With r2SCAN, we obtain for the (110) face of HgDy (No. 221) (7.8 Å thick layer) a work function of 3.40 eV.

With r²SCAN+SOC, we obtain for the (110) face of Mo₂Ta (No. 123) (9.0 Å thick layer) a work function of 4.55 eV.

With PBEsol, we obtain for the (101̄0) face of GaZnAu₄Sc₂ (No. 166) (5.3 Å thick layer) a work function of 4.43 eV.

Calculations on the (100) face of CuNi₃ (No. 44) (7.4 Å thick layer) with PBEsol yield a work function of 4.61 eV.